model of the native oxide film on cobalt, wurtzite CoO(0001) with bridging OH at a surface density of 5.7 nm⁻², reaction [C2H3O2]* + MoO2Cl2 → Cl* + [C2H3O2]MoO2Cl* at a full inhibitor layer of acetic acid (bound by AcOH + OH* → C2H3O2* + H2O; 5.7 per nm²), 1.40 nm² cell, gas at 10 Pa / transition-state theory on optB88-vdW//r2SCAN+rVV10 (remark: not checked against measurements; from a constrained structure, not a true saddle; in the adsorbed product the ligand only bridges to the surface; this method nearly closes the oxide's gap; with estimated vibrations) / log10 of the reverse rate constant in s⁻¹ at 400 °C: 10.3
ZnF2(110), reaction Zn(HCOO)* + F* → Zn vacancy + ZnF(HCOO)(g) at a top Zn atom (originally bonded to 5 F), 1.65 nm² cell / RPBE//r2SCAN+rVV10 (remark: not checked against measurements) / E<sub>des</sub> of the etch product: 1.83 eV
(111) slab in vacuum with 5 cation layers cleaved from bulk cubic ZrO<sub>2</sub> (space group P-43m), with 2 × (O replaced by NH) on each face per 45 Å² cell / r2SCAN+rVV10 (remark: not checked against measurements; the film left that phase as it relaxed, and what it became depends on the search) / average cation Bader charge in cation layer 1 from the surface (averaged over both surfaces): 2.63 e / average cation Bader charge in cation layer 2 from the surface (averaged over both surfaces): 2.70 e / average cation Bader charge in cation layer 3 from the surface (averaged over both surfaces): 2.69 e
polar orthorhombic (Pca21) Hf0.5Zr0.5O2 with Zn on 6.25% of the cation sites and compensating vacancies on 3.12% of the O sites, stress-free, one quasi-random Hf15Zr15Zn2O62 cell, single domain, axis 1 the long one and 3 along the polarization as counted from fluorite / r2SCAN (remark: not checked against measurements) / stress-form piezoelectric constant (e33): -0.84 C m⁻² / stress-form piezoelectric constant (e31): -1.23 C m⁻² / stress-form piezoelectric constant (e32): -1.28 C m⁻² / stress-form piezoelectric constant (e15): -0.07 C m⁻² / stress-form piezoelectric constant (e24): 0.70 C m⁻²